Calculated properties

Formula	Case	Method	Remark	Result
clean C54 TiSi2(001) surface	C atom (bonded to O and W; C-O 1.15 Å, C-W 2.01 Å; one of 2 alike) of intact adsorbed W(CO)6, adsorbed at a surface density of 0.64 × 10¹⁴ per cm²	PBEsol ΔSCF on r2SCAN+rVV10 geometries	its lab check passed, but had no case like this; the thin slab distorts; the surface is metastable, as it has a lower form; at best metastable, as a reacted form is lower	E_B(C 1s) (E_F = 0, calibrated to one experimental line) 285.92 eV
an isolated pair of neutral Y and Au atoms	lowest electronic state found, relative to the separate atoms	scalar-relativistic PBE0	not checked against measurements	pair potential V(r) at r = 0.8 Å 671.8 eV; pair potential V(r) at r = 0.9 Å 406.6 eV; pair potential V(r) at r = 1 Å 250.0 eV; pair potential V(r) at r = 1.1 Å 156.5 eV; pair potential V(r) at r = 1.2 Å 99.20 eV; pair potential V(r) at r = 1.3 Å 63.35 eV
non-crystalline In–Ga–Zn oxide with [In]:[Ga]:[Zn] = 3:1:2	H atom (neighbours Zn at 1.72 Å (which has 3 O), Ga at 1.73 Å (4 O); nearest O at 2.50 and 2.65 Å) at an O vacancy holding two H (charge 0; as two H on metals; the missing O was bonded to 1 In, 1 Ga and 2 Zn; nearest metals Zn at 1.9 Å, Ga at 1.9 Å, Zn at 2.2 Å, In at 2.8 Å and Ga at 3.4 Å)	LAK on r2SCAN geometries	such values missed their lab check, which had only other elements; a learned potential made the glass	C_Q(²H) 0.061 MHz; η_Q 0.42
amorphous In-Ga-Zn oxide (In:Ga:Zn = 1:3:2)	In atom (bonded to 6 O; to 5 O without the defect; 3.74 Å from the defect) at an O vacancy holding one H (charge +1; as H on metal; the missing O was bonded to 3 Ga and 1 Zn; nearest metals Ga at 1.8 Å, Ga at 2.2 Å, Ga at 2.3 Å, Zn at 2.3 Å and Ga at 2.9 Å)	LAK on r2SCAN geometries	such values missed their lab check, which had only other elements; a learned potential made the glass	QCC C_Q for In-115 239 MHz